Ag<sub>3</sub>Au<sub>2</sub>Sr<sub>8</sub> (space group Cmmm) / r²SCAN / width of the energy range where the principal components of Re ε differ in sign: 0.00 eV / average interband ε₂ between 800 and 2500 nm: 29
BiLa<sub>6</sub>P<sub>2</sub>S<sub>3</sub> (space group C2/m) / r²SCAN+rVV10 / width of the energy range where the principal components of Re ε differ in sign: 0.00 eV / average interband ε₂ between 800 and 2500 nm: 5.0
NiZn2 (space group Cmcm) / r²SCAN / width of the energy range where the principal components of Re ε differ in sign: 0.00 eV / average interband ε₂ between 800 and 2500 nm: 28
Ba<sub>2</sub>PtZn<sub>2</sub> (space group C2/m) / r²SCAN / width of the energy range where the principal components of Re ε differ in sign: 0.00 eV / average interband ε₂ between 800 and 2500 nm: 34
CuIn<sub>4</sub>Rh<sub>3</sub> (space group I4/mmm) / r²SCAN / width of the energy range where the principal components of Re ε differ in sign: 0.00 eV / average interband ε₂ between 800 and 2500 nm: 28
Cu<sub>2</sub>RhZn<sub>4</sub> (space group Cmmm) / r²SCAN / width of the energy range where the principal components of Re ε differ in sign: 0.00 eV / average interband ε₂ between 800 and 2500 nm: 53
SrAg4Ge2 (space group Cmmm) / r²SCAN / width of the energy range where the principal components of Re ε differ in sign: 0.00 eV / average interband ε₂ between 800 and 2500 nm: 23
LaMgZn<sub>4</sub> (space group P6/mmm) / r²SCAN / width of the energy range where the principal components of Re ε differ in sign: 0.00 eV / average interband ε₂ between 800 and 2500 nm: 38
CuY<sub>2</sub>Zn<sub>2</sub> (space group Immm) / r²SCAN / width of the energy range where the principal components of Re ε differ in sign: 0.00 eV / average interband ε₂ between 800 and 2500 nm: 41
Pd<sub>6</sub>Sn<sub>2</sub>Te (space group P-62m) / r²SCAN / width of the energy range where the principal components of Re ε differ in sign: 0.00 eV / average interband ε₂ between 800 and 2500 nm: 38
CaCrIn5 (space group P4/mmm) / r²SCAN / width of the energy range where the principal components of Re ε differ in sign: 0.00 eV / average interband ε₂ between 800 and 2500 nm: 50
Ca2PdGe (space group P21/m) / r²SCAN / width of the energy range where the principal components of Re ε differ in sign: 0.06 eV / average interband ε₂ between 800 and 2500 nm: 19